First-principles data

[r²SCAN] trigonal BaIrGaO₆ (space group P312): unit cell dimension a = 5.206 Å, lattice parameter c = 5.630 Å
[r²SCAN] Sc4Al3N7 (space group C2/m), Cd substituting for Al (site 1 of 2), 1 in 9: unit cell dimension a = 13.57 Å, b = 3.070 Å, lattice parameter c = 7.496 Å, mean dopant-site bond length (CN = 6) = 2.291 Å, volumetric strain based on volume per atom = 2.152 %
[r²SCAN] BaSnRhGe2 (space group Fmm2): unit cell dimension a = 6.602 Å, b = 6.616 Å, lattice parameter c = 10.54 Å, crystallographic density Dx = 7.277 g/cm3, ⟨dNN⟩ = 2.730 Å, mean separation ⟨d⟩ between tin and its 5 closest neighbors = 2.837 Å
[r²SCAN] cubic Mg₄Bi₃ (space group I4̄3d), Ag_Mg, 12.5% Ag: unit cell dimension a = 8.971 Å, mean dopant-site bond length (CN = 9) = 3.139 Å, volumetric strain based on volume per atom = -0.706 %
[r²SCAN] tetragonal HfNiSi₂ (space group P4/nmm): unit cell dimension a = 3.670 Å, lattice parameter c = 8.767 Å, crystallographic density Dx = 8.251 g/cm3, ⟨dNN⟩ = 2.480 Å, shortest nearest-neighbor distance = 2.287 Å
[r²SCAN] Zr5Te6 (space group P-3m1): unit cell dimension a = 11.82 Å, lattice parameter c = 7.144 Å
[r²SCAN] rhombohedral Sc₈PTe₃S₃ (space group R3̄m): unit cell dimension a = 7.656 Å, lattice parameter c = 19.66 Å
[rVV10] NbSe2 (space group P-6m2), Pb substituting for Nb (site 3 of 3), 1 in 12: unit cell dimension a = 3.564 Å, lattice parameter c = 25.49 Å, mean dopant-site bond length (CN = 6) = 2.997 Å, volumetric strain based on volume per atom = 3.021 %
[r²SCAN] orthorhombic Sc₂SSe₂ (space group Immm): unit cell dimension a = 3.733 Å, b = 5.397 Å, lattice parameter c = 11.51 Å
[r²SCAN] cubic Ti₂Co (space group Fd3̄m), Zr_Ti (6-fold site), 1 in 16: unit cell dimension a = 11.25 Å, mean dopant-site bond length (CN = 6) = 2.607 Å, volumetric strain based on volume per atom = 2.149 %
[r²SCAN] monoclinic Sr₂NiGe₂ (space group C2/m): unit cell dimension a = 11.72 Å, b = 4.340 Å, lattice parameter c = 10.82 Å
[r²SCAN] monoclinic CaLa₂SnN (space group P2/m), C_N, 1 in 6: unit cell dimension a = 4.963 Å, b = 5.115 Å, lattice parameter c = 5.119 Å, mean dopant-site bond length (CN = 6) = 2.539 Å, volumetric strain based on volume per atom = 1.178 %
[rVV10] 4Hc-TaSe₂: unit cell dimension a = 3.497 Å, lattice parameter c = 25.80 Å; vs measured: a = 3.434 Å (4Hc)
[r²SCAN] tetragonal La₅P₄S (space group I4/mmm): unit cell dimension a = 4.266 Å, lattice parameter c = 30.17 Å, crystallographic density Dx = 5.145 g/cm3, ⟨dNN⟩ = 2.972 Å, shortest nearest-neighbor distance = 2.947 Å
[r²SCAN] tetragonal Ba₂MgAg₇ (space group P4̄m2), Au_Mg, 1 in 4: unit cell dimension a = 4.658 Å, lattice parameter c = 11.57 Å, mean dopant-site bond length (CN = 8) = 3.065 Å, volumetric strain based on volume per atom = -0.218 %
[r²SCAN] tetragonal Cs₂CaCl₂I₂ (space group I4/mmm): unit cell dimension a = 5.485 Å, lattice parameter c = 19.15 Å
[HSE] In2Si2O7 (space group C2/m), Ag substituting for In, 1 in 6: unit cell dimension a = 6.616 Å, b = 8.654 Å, lattice parameter c = 4.711 Å, mean dopant-site bond length (CN = 6) = 2.179 Å, volumetric strain based on volume per atom = -0.093 %
[r²SCAN] orthorhombic BaPdS₂ (space group Cmcm), O_S, 1 in 16: unit cell dimension a = 6.803 Å, b = 10.57 Å, lattice parameter c = 5.675 Å, mean dopant-site bond length (CN = 2) = 2.087 Å, volumetric strain based on volume per atom = -1.243 %
[r²SCAN] IrGa4Al (space group I4/mcm): unit cell dimension a = 6.436 Å, lattice parameter c = 9.610 Å
[r²SCAN] Hg3CdSe2Te2 (space group Cm): unit cell dimension a = 7.813 Å, b = 4.512 Å, lattice parameter c = 14.94 Å, crystallographic density Dx = 7.218 g/cm3, ⟨dNN⟩ = 2.722 Å, mean separation ⟨d⟩ between selenium and its 4 closest neighbors = 2.710 Å
[HSE] orthorhombic ordered Cs₀.₅Rb₀.₅Mg₀.₅Cd₀.₅Sb (space group Pmm2): unit cell dimension a = 4.902 Å, b = 4.905 Å, lattice parameter c = 8.948 Å, crystallographic density Dx = 4.621 g/cm3, ⟨dNN⟩ = 3.222 Å, mean separation ⟨d⟩ between rubidium and its 8 closest neighbors = 3.793 Å
[r²SCAN] monoclinic Cu₅Sb (space group C2/m), As_Sb, 1 in 6: unit cell dimension a = 8.161 Å, b = 3.762 Å, lattice parameter c = 5.406 Å, mean dopant-site bond length (CN = 12) = 2.643 Å, volumetric strain based on volume per atom = -1.362 %
[HSE] In3Ga2As4Sb (space group Cm): unit cell dimension a = 14.10 Å, b = 4.265 Å, lattice parameter c = 10.42 Å, crystallographic density Dx = 5.498 g/cm3, ⟨dNN⟩ = 2.536 Å, β (conventional cell) = 119.2 deg
[r²SCAN] NiAs-type SnCu, Ga_Cu, 1 in 16: unit cell dimension a = 4.178 Å, lattice parameter c = 5.003 Å, mean dopant-site bond length (CN = 8) = 2.744 Å, volumetric strain based on volume per atom = 1.668 %